Calculated properties

* CeZrMoO6 (space group P42nm): HSE06 hybrid DFT calculated bandgap energy 1.48 eV
* Nb3Mn3C (space group I41md): r2SCAN meta-GGA calculated bandgap energy 0.00 eV
* Sr2DyCu2GaO7 (space group Ima2): HSE06 hybrid DFT (remark: 4f levels left out) calculated bandgap energy 2.79 eV
* C12H14Br2SiZr (space group C2/c): HSE06 hybrid DFT calculated bandgap energy 3.52 eV
* LiCuRu2O6 (space group Cm): HSE06 hybrid DFT calculated bandgap energy 0.00 eV
* K3Ag2HP4O14 (space group P-1): HSE06 hybrid DFT calculated bandgap energy 2.47 eV
* MgPtGe2 (space group Cmcm): r2SCAN meta-GGA calculated bandgap energy 0.00 eV
* Tl3BrCl2 (space group Immm): HSE06 hybrid DFT calculated bandgap energy 2.87 eV
* TlCaFeCl5 (space group C2/c): HSE06 hybrid DFT calculated bandgap energy 3.68 eV
* Li2CeNiO4 (space group I-4m2): HSE06 hybrid DFT calculated bandgap energy 3.84 eV
* C14H16CuN2O6 (space group P21/c): HSE06 hybrid DFT calculated bandgap energy 4.18 eV
* Ni2Cu3Zn4 (space group C2/m): r2SCAN meta-GGA calculated bandgap energy 0.00 eV
* LaTiO2N (space group P21): HSE06 hybrid DFT calculated bandgap energy 2.50 eV
* Pd5Ge (space group Cmmm): r2SCAN meta-GGA calculated bandgap energy 0.00 eV
* LiSn(PO4)(OH) (space group P-1): HSE06 hybrid DFT calculated bandgap energy 3.93 eV
* KYVBr6 (space group P-31c): HSE06 hybrid DFT calculated bandgap energy 4.04 eV